rev-vdW-DF2 run on CH2CC on Si-terminated MnP-type RhSi(011), axes b < a < c finished: net QTAIM charge on the adsorbate = -1.66 e, work function shift on adsorption at 1 adsorbate per 1.58 nm² = -0.14 eV, highest harmonic wavenumber of the adsorbate = 3130 cm⁻¹
r2SCAN ΔSCF on r2SCAN+rVV10 geometries run on bare CoSi2(111), ending in a Si-Co-Si trilayer, O atom (bonded to H and Si, and to Si of the surface) of intact adsorbed SiMe3(OH), coverage 0.91 per nm² (remark: its lab check passed, but had no case like this) finished: binding energy Eb of the oxygen 1s level with respect to the Fermi energy after calibration to one experimental line = 533.26 eV